According to r2SCAN, Ra2SrPuO6 (P21/c) has a mean atomic volume of 17.7 Å^3/atom.
At the r2SCAN level, Hf4Fe7Si6 (Im-3m) shows a d ln M/d ln V of 2.20 and a bulk modulus (K) of 168 GPa.
At the r2SCAN level, BaAgScS3 (Cmcm) shows a zz component of the Ag electric-field-gradient tensor in its principal axis system of -3.22 ×10²¹ V/m², an asymmetry parameter η of the Ag EFG tensor of 0.54, a zz component of the Ba electric-field-gradient tensor in its principal axis system of 4.14 ×10²¹ V/m², an asymmetry parameter η of the Ba EFG tensor of 0.35, a Ba quadrupolar coupling magnitude of 23.6 MHz and a max. NQR freq. (Ba) of 12.1 MHz.
At the r2SCAN+rVV10 shifted to the HSE06 gap level, Se<sub>3</sub>Sn<sub>2</sub> (Pnma) shows a long-wavelength refractive index of 3.42, a clamped-ion dielectric permittivity ε(∞) of 11.7, a real refractive index (589 nm) of 3.86, a zero-frequency electronic birefringence Δn(0) of 0.073, a double refraction for 589 nm light of 0.154 and a direct optical absorption onset E<sub>onset</sub> at 1 μm⁻¹ of 0.88 eV.
According to r2SCAN, Ag<sub>2</sub>AlMg<sub>2</sub> (C2/c) has an elastic stiffness C11 of 153 GPa, an elastic stiffness C12 of 52.1 GPa, an elastic stiffness C13 of 44.7 GPa, an elastic stiffness C22 of 56.8 GPa, an elastic stiffness C23 of 43.6 GPa and an elastic stiffness C33 of 113 GPa.
At the r2SCAN level, Al<sub>3</sub>Hf<sub>2</sub>NiRh<sub>2</sub>Ti (Amm2) shows a formation enthalpy of -0.80 eV atom⁻¹.
At the r2SCAN level, CuF<sub>6</sub>TiTl (P-31c) shows a formation enthalpy of -2.73 eV atom⁻¹.
According to r2SCAN, As<sub>2</sub>PRu<sub>3</sub>Sc<sub>3</sub> (P-62m) has an unscreened intraband plasma energy of 3.93 eV, a lowest of the three principal unscreened plasma energies of 1.33 eV, a lowest plasmon excitation energy of 19.73 eV, a solar energy absorption of an opaque layer of 48 %, a visible transmittance T<sub>vis</sub> at a film thickness of 10 nm of 24 % and a width of the hyperbolic region of 1.06 eV.
According to r2SCAN, Al<sub>3</sub>GaLa<sub>2</sub> (Pmm2) has a free-carrier plasma frequency of 3.63 eV, a root mean square (RMS) electron velocity on the Fermi surface of 4.98 ×10⁵ m/s, a product of resistivity and mean free path of 19.3 ×10⁻¹⁶ Ω m², an ω<sub>p</sub>,min of 3.07 eV, a maximum Drude plasma frequency of 3.96 eV and a resistivity scaling figure of merit ρλ for the best axis of 16.2 ×10⁻¹⁶ Ω m².
According to r2SCAN, Cu<sub>5</sub>PdS<sub>4</sub> (Pmmn) has a resistivity × MFP, worst axis of 24.9 ×10⁻¹⁶ Ω m².
At the r2SCAN level, Ba2P2O7 (Pnma) shows a hole effective mass along the a axis of 2.6 m0 and a m<sub>h</sub>* (∥ b) of 2.9 m0.
According to r2SCAN, Al<sub>3</sub>La<sub>3</sub>Si<sub>2</sub> (Cmcm) has an occupation n_5d per La atom of 2.2, a barycentre of the filled part of the La 5d band referenced to the Fermi energy of -1.83 eV, an occupation n_4f per La atom of 0.1, a barycentre of the filled part of the La 4f band referenced to the Fermi energy of -1.71 eV, an occupation n_3p per Al atom of 2.1 and a barycentre of the filled part of the Al 3p band referenced to the Fermi energy of -2.56 eV.
At the r2SCAN+rVV10 level, GeRb<sub>2</sub>Te<sub>4</sub>U (P2/m) shows a centroid of the occupied Ge 4s PDOS (E<sub>VBM</sub> = 0) of -6.91 eV, an occupation n_4p per Ge atom of 2.0, an occupation n_5s per Te atom of 1.7, a centroid of the occupied Te 5s PDOS (E<sub>VBM</sub> = 0) of -10.55 eV, an occupation n_5p per Te atom of 4.6 and a centroid of the occupied Te 5p PDOS (E<sub>VBM</sub> = 0) of -2.03 eV.
According to r2SCAN, Cu<sub>2</sub>Gd<sub>2</sub>O<sub>2</sub>STe (P4mm) has an occupation n_2p per O atom of 4.8, a centroid of the occupied O 2p PDOS (E<sub>VBM</sub> = 0) of -4.31 eV, an occupation n_5s per Te atom of 1.7, a centroid of the occupied Te 5s PDOS (E<sub>VBM</sub> = 0) of -11.65 eV, an occupation n_5p per Te atom of 4.8 and a centroid of the occupied Te 5p PDOS (E<sub>VBM</sub> = 0) of -3.06 eV.
At the r2SCAN level, ScZrFe2Ge2C (Cm) shows a modulus of rigidity of 79.1 GPa, a Young's modulus E of 199 GPa, a Poisson coefficient of 0.26, a mass density of 6.52 g/cm3, a bulk modulus (K) of 137 GPa and an A^U of 0.44.
According to r2SCAN, AlH<sub>3</sub>V<sub>3</sub> (Pm-3n) has a mean atomic volume of 8.9 Å^3/atom.
According to r2SCAN, Sn<sub>3</sub>SrZn<sub>4</sub> (P4/mmm) has an occupation n_3d per Zn atom of 10, a barycentre of the filled part of the Zn 3d band referenced to the Fermi energy of -7.74 eV, an occupation n_5s per Sn atom of 1.7, a barycentre of the filled part of the Sn 5s band referenced to the Fermi energy of -7.80 eV, an occupation n_5p per Sn atom of 3.8 and a barycentre of the filled part of the Sn 5p band referenced to the Fermi energy of -2.95 eV.
According to r2SCAN, Ag<sub>7</sub>ScZn<sub>5</sub> (Imm2) has a zz component of the Sc electric-field-gradient tensor in its principal axis system of -0.61 ×10²¹ V/m², an asymmetry parameter η of the Sc EFG tensor of 0.54, a Sc quadrupolar coupling magnitude of 3.25 MHz and a max. NQR freq. (Sc) of 0.675 MHz.
At the r2SCAN+rVV10 level, BaFMnSb (P4/nmm) shows a splitting between the top valence band and the next same-spin band of 0.00 eV.
According to r2SCAN, La<sub>2</sub>Ru<sub>2</sub>Si (C2/c) has a compression modulus of 89 GPa.
According to r2SCAN+rVV10, GdPo (P-6m2) has a real part of the relative permittivity at 633 nm of 9.5 and an imaginary dielectric function ε<sub>2</sub>(633 nm) of 7.6.
At the r2SCAN level, Au<sub>2</sub>Ru<sub>3</sub>Y<sub>8</sub> (Cmmm) shows an unscreened intraband plasma energy of 2.93 eV, a lowest of the three principal unscreened plasma energies of 2.74 eV, a lowest plasmon excitation energy of 11.74 eV, a solar energy absorption of an opaque layer of 46 %, a visible transmittance T<sub>vis</sub> at a film thickness of 10 nm of 29 % and a width of the hyperbolic region of 0.00 eV.
According to r2SCAN+U, FeGeO<sub>6</sub>Sr<sub>2</sub> (Fm-3m) has a 400–700 nm absorption cross section per volume of a sphere in water in the small-particle limit of 12 μm²/μm³ and a 700–1350 nm absorption cross section per volume of a sphere in water in the small-particle limit of 22 μm²/μm³.
According to r2SCAN, PdCuGa5 (C2/c) has an occupation n_4d per Pd atom of 9.2, a barycentre of the filled part of the Pd 4d band referenced to the Fermi energy of -3.79 eV, an occupation n_3d per Cu atom of 9.7, a barycentre of the filled part of the Cu 3d band referenced to the Fermi energy of -3.54 eV, an occupation n_4s per Ga atom of 1.2 and a barycentre of the filled part of the Ga 4s band referenced to the Fermi energy of -6.10 eV.
At the r2SCAN level, TbNiGe (Pnma) shows an elastic stiffness C44 of 78.0 GPa, an elastic stiffness C55 of 66.1 GPa and an elastic stiffness C66 of 60.5 GPa.
At the r2SCAN level, Zn2(BO3)Cl (R-3c) shows an occupation n_3d per Zn atom of 9.9, a centroid of the occupied Zn 3d PDOS (E<sub>VBM</sub> = 0) of -4.17 eV, an occupation n_2p per B atom of 1.0, a centroid of the occupied B 2p PDOS (E<sub>VBM</sub> = 0) of -4.40 eV, an occupation n_2p per O atom of 5.2 and a centroid of the occupied O 2p PDOS (E<sub>VBM</sub> = 0) of -3.06 eV.
At the r2SCAN level, NdOs2 (P63/mmc) shows a Bader volume averaged over Nd sites of 17.0 Å3 and a Bader volume averaged over Os sites of 19.6 Å3.
According to r2SCAN+rVV10, C<sub>10</sub>H<sub>8</sub>I<sub>3</sub>N<sub>2</sub>Sb (P-1) has an average net Bader charge per N atom of -1.36 e, an average net Bader charge per H atom of 0.09 e, an average net Bader charge per Sb atom of 1.28 e, an average net Bader charge per C atom of 0.21 e and an average net Bader charge per I atom of -0.46 e.
According to r2SCAN+U, Na2Fe3F8 (C2/m) has a total magnetic moment per atom of 0.92 μ_B/atom.
At the r2SCAN level, In<sub>5</sub>Mg<sub>5</sub>Sn<sub>2</sub> (C2/m) shows a formation enthalpy of -0.08 eV atom⁻¹.
At the r2SCAN level, IrPTe (Pbca) shows a modulus of rigidity of 101 GPa, a Young's modulus E of 250 GPa, a Poisson coefficient of 0.24, a mass density of 10.2 g/cm3, a bulk modulus (K) of 158 GPa and an A^U of 0.25.
At the r2SCAN level, BaMg2RhGa (P4/mmm) shows a ⟨ε<sub>2</sub>^inter⟩ (800–2500 nm) of 9.5.